Computed values

Crystal	Symmetry	Case	Method	Result
CdS₂O₆F₂ (cadmium fluorosulfate)	P-3, trigonal	-	r2SCAN+rVV10	mean atomic volume 14.3 Å³ per atom
Bi₃SbO₇(110) surface	P-1, triclinic	-	r2SCAN+rVV10	semilocal EA 1.87 eV; IE (semilocal DFT) 4.73 eV
CdInAsTe	R3m, rhombohedral	-	HSE06 hybrid DFT	computed E_g^dir 0.37 eV; computed band gap including spin-orbit coupling 0.13 eV
Sr₄GeN₄(100) surface	P2₁/c, monoclinic	-	r2SCAN meta-GGA	surface formation energy 0.92 J m-2
SrZnO₂ (strontium zinc oxide)	P3₁21, trigonal	elements: metals	HSE06 hybrid DFT	formation energy of the most stable exchange antisite pair 2.37 eV
Li₂Cu₅Si₄O₁₄	P-1, triclinic	-	r2SCAN+U	density ρ 4.11 g/cm3; decomposition energy (negative if stable) 22 meV/atom
Ca₆TaO₈	Fm-3m, cubic	-	r2SCAN meta-GGA	mean atomic volume 14.2 Å³ per atom
Cu2GeTe2Se	Imm2	neutral Se vacancy, Se-rich	r2SCAN meta-GGA	formation energy E_f 1.75 eV